DFT results

AlBiPAs (space group Pmm2), P = 2 GPa by revTPSS -> calculated electronic band gap 0.00 eV
TaAg2SbO6 (space group R-3), +5.4% shear, axes [1-100] and [0001] by PBEsol -> calculated electronic band gap 1.38 eV
cadmium mercury zinc sulfide (Cd2HgZnS4) (space group P3m1), P3m1 ordering, 10% unlike pairs by HSE06@PBE -> calculated electronic band gap 1.34 eV
ordered Hf0.25Zr0.75O2 (space group P-42m) by GW (G0W0@PBE) -> calculated electronic band gap 5.70 eV
In3PNSb (space group Imm2) by PBE -> calculated electronic band gap 0.00 eV
V3S4Se2 (space group P-3m1), uniaxially strained by +1% along [11-20] by PBE+D3(BJ) -> calculated electronic band gap 0.00 eV
sodium beryllium antimonide (NaBeSb) (space group P6_3/mmc), (0001) plane strained biaxially by -0.8% by PBEsol -> calculated electronic band gap 0.79 eV
copper tantalum niobium oxide (Cu2TaNbO6) (space group R3), P = 6 GPa by PBEsol -> calculated electronic band gap 0.54 eV
ordered ZnTe0.5Se0.5 (space group P-4m2) by GW (G0W0@PBE) -> calculated electronic band gap 1.61 eV; vs expt.: ZnTe0.5Se0.5 (alloy, F-43m): band gap = 2.3 eV
strontium titanium zirconium oxide (Sr2TiZrO6) (space group P4/mmm), P = 2 GPa by PBEsol -> calculated electronic band gap 2.42 eV
calcium selenide (CaSe2) (space group I4/mmm), uniaxially strained by +3% along [001] by LDA -> calculated electronic band gap 0.00 eV
CSi3 (space group P3m1), -1% biaxial strain in the (0001) plane by GFN1-xTB (tight binding) -> calculated electronic band gap 0.00 eV